We ran r2SCAN on the (100) face of HfCo2B2 in I4/mmm (5.1 Å film) and found that its workfunction is 4.64 eV.

When the (001) surface of Co4CuSe8 in F-43m (4.9 Å film) is calculated with HSE06, the workfunction is 5.31 eV.

When the (110) face of CdSn3Se4 in P4/mmm (11.8 Å film) is calculated with PBEsol (remark: doubtful), the workfunction is 4.11 eV.

We ran LDA on the (101) face of Mo4BSi in P4/mcc (7.4 Å film) and found that its workfunction is 4.73 eV.

We ran r2SCAN+SOC on the (111) face of L12 ScRh3 (6.7 Å film) and found that its workfunction is 4.38 eV.

When the (100) face of Zr3As2 in Pnma (10.5 Å film) is calculated with WC, the workfunction is 3.80 eV.

When the (11-20) face of PtAuBi2 in R-3m (8.0 Å film) is calculated with HLE17, the workfunction is 4.96 eV.

When a film with its surfaces parallel to the (010) planes of Ca2Pt2Cd (about 9 Å thick, with Ni for the outermost Pt) is calculated with PBEsol, the workfunction is 3.33 eV.

We ran HSE12 on the (010) surface of NiCu2Sn4 in C2/m (8.2 Å film) and found that its workfunction is 4.56 eV.

We ran HISS on the (100) surface of SrAgCu in I-4m2 (8.5 Å film) and found that its workfunction is 3.08 eV.

When the (001) face of RuGeSi in P4/nmm (21.5 Å film) is calculated with LDA, the workfunction is 4.90 eV.

When the (100) surface of La4HfAs5 in I4 (14.1 Å film) is calculated with r2SCAN, the workfunction is 3.20 eV.

We ran LDA on the (110) face of HfZr3NbN5 in I4mm (6.8 Å film) and found that its workfunction is 2.54 eV.

We ran HSE12s on the (100) face of FePt4 in I4/m (6.1 Å film) and found that its workfunction is 4.98 eV.

We ran HISS on the (100) surface of MgPt2In in I4/mmm (10.4 Å film) and found that its workfunction is 4.12 eV.

We ran PBEsol on the (001) face of La3PAs2 in Immm (6.4 Å film) and found that its workfunction is 3.44 eV.

We ran HSE03 on the (100) face of La4In2O in I4/mmm (12.2 Å film) and found that its workfunction is 2.68 eV.

When the (100) face of TaPd in P4/nmm (8.2 Å film) is calculated with HSE06, the workfunction is 3.99 eV.

When the (010) face of CoMnS3 in P2_1/m (11.4 Å film) is calculated with LDA (remark: doubtful), the workfunction is 5.40 eV.

When the (001) face of TaRhP in Pnma (3.6 Å film) is calculated with HSE06, the workfunction is 3.99 eV.

We ran HSE06 on the (100) face of Mg2Rh2Zn in P4/mbm (12.9 Å film) and found that its workfunction is 3.86 eV.

When the (110) face of ZrPd4Zn5 in P4/mmm (8.7 Å film) is calculated with PBEsol, the workfunction is 4.57 eV.

We ran PBEsol on the (010) face of Ca4AuSnN2 in Amm2 (7.0 Å film) and found that its workfunction is 2.90 eV.

When the (10-10) face of EuCdSn in P6_3mc (4.2 Å film) is calculated with HSE06, the workfunction is 3.60 eV.